Calculated properties

ordered AlAs0.875Sb0.125 (space group C2, monoclinic) by PBEsol -> shear modulus (Hill average) 37.84 GPa, Young's modulus (Hill average) 96.06 GPa, Poisson's ratio (Hill average) 0.269, Vickers hardness (empirical estimate) 5.714 GPa
InGaPAs (space group I212121, orthorhombic) by r2SCAN -> shear modulus (Hill average) 40.45 GPa, Young's modulus (Hill average) 101.9 GPa, energy of mixing from In2PAs and Ga2PAs in the P-4m2 structure 10.43 meV/atom, Poisson's ratio (Hill average) 0.259, Vickers hardness (empirical estimate) 6.107 GPa, longitudinal speed of sound in a polycrystal 4.988 km/s
ordered Zn0.75Cd0.25O (space group Pm-3m, cubic) by r2SCAN -> shear modulus (Hill average) 66.31 GPa, Young's modulus (Hill average) 176.9 GPa, highest zone-centre vibration of the computed cell 548.9 cm⁻¹, Poisson's ratio (Hill average) 0.334, longitudinal speed of sound in a polycrystal 6.067 km/s, transverse speed of sound in a polycrystal 3.030 km/s
Pb4Te2SSe (space group Pmmm, orthorhombic) by PBEsol -> shear modulus (Hill average) 28.42 GPa, Young's modulus (Hill average) 71.53 GPa, highest zone-centre vibration of the computed cell 154.7 cm⁻¹, Poisson's ratio (Hill average) 0.258, longitudinal speed of sound in a polycrystal 3.274 km/s, transverse speed of sound in a polycrystal 1.869 km/s
BNbS4 (space group I41/amd) by MACE-MPA-0 (machine-learned potential) -> shear modulus (Hill average) 34.64 GPa, Young's modulus (Hill average) 92.83 GPa, elastic constant C11 133.9 GPa, elastic constant C12 48.01 GPa, elastic constant C13 73.70 GPa, elastic constant C33 276.1 GPa
W3Si4Ge2 (space group Fmm2) by SevenNet-l3i5 (machine-learned potential) -> shear modulus (Hill average) 95.86 GPa, Young's modulus (Hill average) 251.2 GPa, highest zone-centre vibration of the computed cell 444.7 cm⁻¹, energy of mixing from WSi2 and WGe2 in the I4/mmm structure 13.17 meV/atom, Poisson's ratio (Hill average) 0.310, longitudinal speed of sound in a polycrystal 5.773 km/s
LuInGaAlO6 (space group Cm) by SevenNet-0 (machine-learned potential) -> shear modulus (Hill average) 56.99 GPa, Young's modulus (Hill average) 145.3 GPa, highest zone-centre vibration of the computed cell 696.7 cm⁻¹, Poisson's ratio (Hill average) 0.275, longitudinal speed of sound in a polycrystal 5.235 km/s, transverse speed of sound in a polycrystal 2.916 km/s
RhPtPb4 (space group I422, tetragonal) by PET-OMat-S (machine-learned potential) -> shear modulus (Hill average) 18.35 GPa, Young's modulus (Hill average) 50.91 GPa, elastic constant C11 103.4 GPa, elastic constant C12 69.76 GPa, elastic constant C13 55.41 GPa, elastic constant C33 110.1 GPa
HfIr3Co3As4 (space group Amm2, orthorhombic) by SevenNet-l3i5 (machine-learned potential) -> shear modulus (Hill average) 42.40 GPa, Young's modulus (Hill average) 119.2 GPa, highest zone-centre vibration of the computed cell 297.9 cm⁻¹
ordered Si1.5Ge1.5N4 (space group C2, monoclinic) by PBEsol -> shear modulus (Hill average) 121.2 GPa, Young's modulus (Hill average) 309.0 GPa, highest zone-centre vibration of the computed cell 911.2 cm⁻¹, energy of mixing from Ge3N4 and Si3N4 in the I-43d structure 1.131 meV/atom
Na3S2O (space group P3, trigonal) by MACE-MPA-0+D3(BJ) (machine-learned potential) (remark: doubtful: the cell is unstable against strain in DFT) -> shear modulus (Hill average) 16.54 GPa, Young's modulus (Hill average) 43.61 GPa, Poisson's ratio (Hill average) 0.318, longitudinal speed of sound in a polycrystal 5.280 km/s, transverse speed of sound in a polycrystal 2.726 km/s, elastic Debye temperature 343.3 K
ordered AlP0.125As0.875 (space group Cm, monoclinic) by GFN1-xTB (tight binding) -> shear modulus (Hill average) 28.74 GPa, Young's modulus (Hill average) 75.56 GPa, highest zone-centre vibration of the computed cell 411.4 cm⁻¹, Poisson's ratio (Hill average) 0.315, Vickers hardness (empirical estimate) 4.339 GPa, longitudinal speed of sound in a polycrystal 5.358 km/s